First-principles data

| crystal | space group | case | method | remark | result |
|---|---|---|---|---|---|
| FeTaB | #189 | (10-10) surface, t<sub>film</sub> = 10.2 Å | DFT-HSE06 | - | D(E) averaged from about 0.2 eV below to about 0.2 eV above E<sub>F</sub> 0.255 states/eV per atom; spin polarization near the Fermi level -3.96 %; maximum local spin moment 2.899 μB |
| Heusler SnCo<sub>2</sub>Ti | #225 | (110) surface, t<sub>film</sub> = 6.4 Å | DFT-PBEsol | - | D(E) averaged from about 0.2 eV below to about 0.2 eV above E<sub>F</sub> 0.693 states/eV per atom; spin polarization near the Fermi level -0.66 %; maximum local spin moment 0.156 μB |
| YPdAl | Pnma | (001) surface, 3.8 Å film | HSE03 | - | D(E) averaged from about 0.2 eV below to about 0.2 eV above E<sub>F</sub> 0.681 states/eV per atom |
| BiGa<sub>4</sub>In | #191 | (11-20) surface, t<sub>film</sub> = 7.1 Å | PBEsol+D3 | doubtful | D(E) averaged from about 0.2 eV below to about 0.2 eV above E<sub>F</sub> 0.415 states/eV per atom |
| YGeS | #129 | - | DFT-r2SCAN | - | D(E) averaged from about 0.2 eV below to about 0.2 eV above E<sub>F</sub> 0.320 states/eV per atom |
| InTi<sub>2</sub>S | #160 | - | DFT-PBEsol | - | D(E) averaged from about 0.2 eV below to about 0.2 eV above E<sub>F</sub> 0.783 states/eV per atom; Fermi-surface average of v<sub>F</sub> 2.606 10⁵ m/s; VRH shear modulus G 64.57 GPa; modulus of elasticity (Hill average) 162.3 GPa; elastic tensor component C<sub>11</sub> 184.2 GPa; elastic tensor component C<sub>12</sub> 61.76 GPa |
| In<sub>2</sub>Ba<sub>3</sub>Ge<sub>4</sub> | #12 | (001) surface, t<sub>film</sub> = 17.4 Å | DFT-PBEsol | - | D(E) averaged from about 0.2 eV below to about 0.2 eV above E<sub>F</sub> 0.239 states/eV per atom |
| BiCoZr<sub>3</sub> | #11 | - | HSEsol | - | D(E) averaged from about 0.2 eV below to about 0.2 eV above E<sub>F</sub> 0.585 states/eV per atom |